Simulation summary

Cd2 Ge1 P4 Si1 (I-4, no. 82), arsenic atom occupying a silicon lattice site (As_Si) / r2SCAN with HSE06 band edges / zero phonon line (hole capture at charge 0): 1.38 eV / relaxation energy (hole capture at charge 0): 0.21 eV / mean phonon energy (hole capture at charge 0): 34 meV / lower bound on the Huang Rhys factor (hole capture at charge 0): 6.3 / classical barrier to nonradiative capture (hole capture at charge 0): 1.59 eV / emission peak if radiative (hole capture at charge 0): 1.17 eV
Mg1 O3 Zn2 (Imm2, no. 44), chromium atom occupying a magnesium lattice site (Cr_Mg), at the chemical potential limit most favorable to the defect / r2SCAN with HSE06 band edges (remark: further charges may be stable) / formation energy with Fermi level in mid gap: 0.12 eV
Sn2TeS3 (C2/m), Sb on Sn's site, site 4g at 0 0.25 0, in the growth that favours it most / r2SCAN+rVV10 with HSE06 band edges / formation energy with Fermi level in mid gap: 0.49 eV
spinel CuV2S4 (111), V-terminated, with Cu beneath and, on the other side, Cu-terminated, with 4 S beneath / DFT (r2SCAN) / mean surface energy: 0.84 J/m² / mean tensile surface stress averaged over directions: -0.1 N/m
Al2 Ca5 P6 (Pbam, no. 55), hydrogen interstitial (H_i), at the chemical potential limit most favorable to the defect / r2SCAN with HSE06 band edges (remark: further charges may be stable) / formation energy with Fermi level at valence band top (charge +1): 0.81 eV / formation energy with Fermi level at valence band top (charge -1): 1.99 eV
Ga1 Mg2 N4 Sb1 (Pmn21, no. 31), lithium atom occupying a magnesium lattice site (Li_Mg) / r2SCAN with HSE06 band edges (remark: further charges may be stable) / unpaired electrons (charge 0): 1 / unpaired electrons (charge -1): 0.00
Nb2 O8 Zn1 Zr1 (P2, no. 3), oxygen vacancy (V_O), site multiplicity 2, Wyckoff letter e, coordinates 0.28 0.8 0.81 / hybrid DFT (HSE06) (remark: further charges may be stable) / transition level above valence band (+2/+1): 3.63 eV / transition level below conduction band (+2/+1): 1.23 eV / transition level above valence band (+1/0): 3.74 eV / transition level below conduction band (+1/0): 1.11 eV
C1 Ge6 Sc10 (10-11) (P-31m, no. 162), Ge-terminated, with Sc and Sc beneath / DFT (r2SCAN) / tensile surface stress averaged over directions: 0.4 N/m
Hg2 P2 Se6 (C2/c, no. 15), hydrogen interstitial (H_i) / DD-RSH-CAM / transition level above valence band (+1/-1): 1.57 eV / transition level below conduction band (+1/-1): 0.57 eV
cadmium germanium nitride (I-42d, no. 122), self-trapped hole (STH) / DFT (r2SCAN) (remark: no self-trapped carrier was found) / trapping energy: 0.00 eV
Mo2 Ru1 S4 (001) (P-1, no. 2), S-terminated, with S and Ru beneath, from the bulk band edges / DFT (r2SCAN) / electron affinity: 4.92 eV
monoclinic hafnium oxide, hafnium vacancy hopping, charge state -4 / hybrid DFT (HSE06) (remark: not checked against measurements) / migration barrier (one hop, over the second shortest distance, 3.42 Å): 3.15 eV